Simulation summary

* aluminium nitride, C_Al center, N_defect = 1e20 cm^-3, charge state +1, free-carrier scattering omitted: r2SCAN + T-matrix and Boltzmann transport (remark: this method missed its lab check on dopants that give free carriers; the defect's scattering is probably a little low) mode-averaged phonon-defect scattering rate at 2 THz with only the interatomic force constants (IFCs) perturbed 0.046 ns⁻¹, mode-averaged phonon-defect scattering rate at 3 THz with only the interatomic force constants (IFCs) perturbed 0.34 ns⁻¹, mode-averaged phonon-defect scattering rate at 4 THz with only the interatomic force constants (IFCs) perturbed 1.5 ns⁻¹, mode-averaged phonon-defect scattering rate at 6 THz with only the interatomic force constants (IFCs) perturbed 13 ns⁻¹, mode-averaged phonon-defect scattering rate at 8 THz with only the interatomic force constants (IFCs) perturbed 64 ns⁻¹, mode-averaged phonon-defect scattering rate at 12 THz with only the interatomic force constants (IFCs) perturbed 78 ns⁻¹
* F on O's site in a stack of amorphous HfO2 between Pt(111) electrodes, 9.0 Å from the electrode's outer plane at interface 1, in the amorphous HfO2, at a site bonded to 4 Hf, 9.9×10¹³ per cm²: r2SCAN (remark: one site in one model; the charge is unsure) defect charge state q at the Fermi level of the electrode 1 e
* bare Ru(0001), Cl atom (bonded to B, and to Ru of the surface; one of 3 alike) of intact adsorbed BCl3, coverage 0.99 per nm²: r2SCAN+rVV10 (remark: at best metastable, as a reacted form is lower) chlorine–boron bond length 1.91 Å, Cl–Ru bond length to the surface 2.44 Å, height along the surface normal, measured from the adsorbate-free slab's topmost heavy atom 2.5 Å
* indium monophosphide, migration of the Cl interstitial, path: the lowest for long-range travel, charge +1: PBEsol migration energy barrier 0.98 eV
* α-cristobalite SiO2(101) with 4.9 single silanols per nm², etch step (*O)2(*S)SiF + HCl(g) → (*O)(*S)SiClF + *OH (HCl breaking the Si-O back bond; S in place of one of the site's O neighbours), 1.63 nm² cell: transition-state theory on rev-vdW-DF2//r2SCAN+rVV10 (remark: r2SCAN+rVV10 missed its lab check on barriers) log10 of the rate per vacant site in s⁻¹ for barrier crossing from the gas phase, 1 Torr and 25 °C -18.1, log10 of the rate per vacant site in s⁻¹ for barrier crossing from the gas phase, 1 Torr and 250 °C -9.3, log10 of the rate per vacant site in s⁻¹ for barrier crossing from the gas phase, 1 Torr and 600 °C -4.6, common logarithm of the elementary-step rate constant in s⁻¹ at 25 °C, referenced to the adsorbed state -12.8, common logarithm of the elementary-step rate constant in s⁻¹ at 250 °C, referenced to the adsorbed state -2.1, common logarithm of the elementary-step rate constant in s⁻¹ at 600 °C, referenced to the adsorbed state 3.6
* a free-standing (10-10) film of 8 cation layers cut from wurtzite (P63mc) GaN, bare: one-shot HSE06 on r2SCAN+rVV10 orbitals and geometries (remark: not checked against measurements; the k-mesh can miss a band edge) VBM depth below the mean vacuum level of the two faces 6.51 eV, Eea averaged over the two sides 3.60 eV, calculated Eg (counting any surface states) 2.91 eV
* HfI4 adsorbed on W(110), with half a layer of O in threefold hollows (2×1), coverage 0.88 per nm², intact: r2SCAN+rVV10 surface distortion energy 0.96 eV, deformation energy of the adsorbate 2.38 eV, interaction energy (E_int) of the distorted fragments, adsorbate and surface -6.78 eV, Ec^nl contribution to E_ads -1.17 eV, change in zero-point energy upon adsorption 0.02 eV, maximum harmonic frequency of the adsorbate 196 cm-1
* single gas-phase pair of neutral Cl and I atoms, b = 0 trajectory on the lowest electronic state found, as a function of relative translational energy: scalar-relativistic CCSD(T) (remark: not checked against measurements) r_min at 1000 eV 0.593 Å
* a-InGaZnO₄, Ga atom (bonded to 4 O; 2.92 Å from the defect) at interstitial H (charge -1; as H on metal; nearest metals Ga at 1.5 Å, Zn at 2.3 Å, Ga at 2.5 Å, Ga at 2.9 Å and Zn at 3.0 Å): r2SCAN (remark: such values missed their lab check; a learned potential made the glass; the structure isn't a minimum in HSE06; usually not the lowest form at this charge) quadrupole interaction constant C_Q of the ⁷¹Ga nucleus -14.2 MHz, η (EFG) 0.83
* initially bare a-Al₂O₃ with 7.2 HCl adsorbed per nm², surface unit cell of 1.11 nm²: r2SCAN+rVV10 (remark: a rebuilt layer, which a real surface needn't reach; one patch of a glass that a learned potential made) nbb,broken per simulation cell 9
* zinc-blende GaSb in F-43m, interstitial Al, in the growth that favours it most, with chemical potentials relative to the elements of -0.06 eV for Al: r2SCAN+rVV10 with HSE06 band edges (remark: an unsure finite-size correction; a lower state may be missing; not checked against measurements) charge-state +1 formation energy (EF at the VB maximum) 1.88 eV, formation energy for EF in the middle of the band gap 2.32 eV
* Si(100) 2×1 with both atoms of every dimer bearing one H, etch step (*Ge)(*Si)(*SiH)SiH + F2(g) → (*Ge)(*Si)SiHF + *SiHF (F2 breaking the Si-Si dimer bond; Ge in place of one of the site's Si neighbours), surface unit cell of 1.18 nm²: HSE06-D3(BJ)//r2SCAN+rVV10 (remark: not checked against measurements) energy change from the separated reactants to the product -7.71 eV, E_rxn at the lowest-energy site found, separated reactants → product -7.78 eV